Calculated properties

Q: What does DFT (PBEsol) give for trigonal Pt$_{2}$AgS$_{3}$ (P$\bar{3}$m1)?
A: The elastic stiffness c44 is 16.69 GPa, the Γ-point frequency of the computational cell's topmost phonon branch is 358.6 1/cm, the Poisson's ratio (Voigt–Reuss–Hill average) is 0.351, the polycrystalline longitudinal elastic wave velocity v$_{l}$ is 3.460 km s⁻¹, the v$_{t}$ (polycrystal) is 1.658 km s⁻¹ and the Θ$_{D}$ (elastic) is 211.9 K.

Task: estimate the Stillinger-Weber (force field) result for CdZn4S2Te3 (R3m).
Answer: elastic stiffness c44 26.35 GPa, Poisson's ratio (Voigt–Reuss–Hill average) 0.315, polycrystalline longitudinal elastic wave velocity v$_{l}$ 4.704 km s⁻¹, v$_{t}$ (polycrystal) 2.445 km s⁻¹ and Θ$_{D}$ (elastic) 275.3 K

Task: estimate the MACE-MPA-0 (machine-learned potential) result for Sc5Pd4Al (P4/mmm).
Answer: elastic stiffness c44 44.28 GPa, Poisson's ratio (Voigt–Reuss–Hill average) 0.327, polycrystalline longitudinal elastic wave velocity v$_{l}$ 4.735 km s⁻¹, v$_{t}$ (polycrystal) 2.400 km s⁻¹ and Θ$_{D}$ (elastic) 303.3 K

Q: What does PET-OMat-S (machine-learned potential) give for MgZrSb (I4/mmm)?
A: The elastic stiffness c44 is 31.74 GPa, the Poisson's ratio (Voigt–Reuss–Hill average) is 0.297, the polycrystalline longitudinal elastic wave velocity v$_{l}$ is 4.506 km s⁻¹, the v$_{t}$ (polycrystal) is 2.423 km s⁻¹ and the Θ$_{D}$ (elastic) is 280.9 K.